Calculated properties

Ge (germanium), interstitial sulfur (S$_{\mathrm{i}}$) diffusion, path: the lowest for long-range travel, charge 0 | HSE (remark: the same calculation in r2SCAN missed its lab check) | lowest eigenvalue of the saddle-point elastic dipole tensor relative to the orientation-averaged ground state (positive for lattice expansion) -2.7 eV | intermediate principal value of the saddle-point elastic dipole tensor relative to the orientation-averaged ground state (positive = expansive) -1.4 eV | highest principal value of the activation elastic dipole tensor (saddle point minus orientation-averaged ground state, positive for expansion) 8.6 eV
4H-silicon carbide, interstitial ruthenium (Ru$_{\mathrm{i}}$) diffusion, path: the lowest for long-range travel within one plane, charge +2 | GGA-PBEsol (remark: a rival form or path lies close; not checked against measurements) | lowest eigenvalue of the saddle-point elastic dipole tensor relative to the orientation-averaged ground state (positive for lattice expansion) -1.6 eV | intermediate principal value of the saddle-point elastic dipole tensor relative to the orientation-averaged ground state (positive = expansive) 7.8 eV | highest principal value of the activation elastic dipole tensor (saddle point minus orientation-averaged ground state, positive for expansion) 17.8 eV
Ru (ruthenium), diffusion of ruthenium-site gallium via ruthenium vacancies, path: the lowest for long-range travel | r²SCAN (remark: a rival form or path lies close; the same calculation in PBEsol missed its lab check) | lowest eigenvalue of the saddle-point elastic dipole tensor relative to the orientation-averaged ground state (positive for lattice expansion) -0.9 eV | intermediate principal value of the saddle-point elastic dipole tensor relative to the orientation-averaged ground state (positive = expansive) 3.8 eV | highest principal value of the activation elastic dipole tensor (saddle point minus orientation-averaged ground state, positive for expansion) 10.4 eV
monoclinic hafnium oxide, interstitial manganese (Mn$_{\mathrm{i}}$) diffusion, path: the lowest for long-range travel within one plane, charge +3 | HSE (remark: a rival form or path lies close; the supercell may bias an open shell's anisotropy; not checked against measurements) | lowest eigenvalue of the saddle-point elastic dipole tensor relative to the orientation-averaged ground state (positive for lattice expansion) 6.3 eV | intermediate principal value of the saddle-point elastic dipole tensor relative to the orientation-averaged ground state (positive = expansive) 21.4 eV | highest principal value of the activation elastic dipole tensor (saddle point minus orientation-averaged ground state, positive for expansion) 29.8 eV